| compound | symmetry | system | theory | result |
|---|---|---|---|---|
| La4Au3Al | No. 25 | - | r²SCAN | bulk modulus 62 GPa |
| Rb3La3NpSe8 | No. 166 | 237Np Mössbauer spectroscopy | r2SCAN+rVV10 | isomer shift against NpAl2 (Np) 0.00 mm/s |
| Ca2PtGa6 | No. 164 | - | r²SCAN | plasma frequency 4.81 eV; rms Fermi velocity 6.56 ×10⁵ m/s; resistivity times mean free path 15.2 ×10⁻¹⁶ Ω m²; lowest plasma frequency 4.72 eV; highest plasma frequency 4.86 eV; resistivity times mean free path along best axis 14.8 ×10⁻¹⁶ Ω m² |
| Ca2PtAu3Ga4 | P-4m2 | - | r²SCAN | shear modulus 23.7 GPa; Young's modulus 65.5 GPa; Poisson ratio 0.38; density 9.60 g/cm³; hydrostatic bulk modulus 88.0 GPa; universal anisotropy index 0.41 |
| CaHfIr2 | No. 123 | - | r²SCAN | bulk modulus 136 GPa |
| SrAm2(PO4)2 | No. 166 | - | r²SCAN | field gradient Vzz (Sr) -10.2 ×10²¹ V/m²; field gradient's asymmetry (Sr) 0.00; quadrupole coupling size (Sr) 75.1 MHz; highest NQR line (Sr) 12.5 MHz; field gradient Vzz (P) -1.03 ×10²¹ V/m²; field gradient's asymmetry (P) 0.00 |
| Hf3Ni2Cu4 | P-62m | - | r²SCAN | interband ε2 (3 eV) 17; interband ε2 (5 eV) 8.4 |
| La2CuInSe4 | Cmcm | - | r2SCAN+rVV10 | mean Bader basin volume (La) 21.8 Å³; mean Bader basin volume (Cu) 15.3 Å³; mean Bader basin volume (In) 29.9 Å³; mean Bader basin volume (Se) 34.0 Å³ |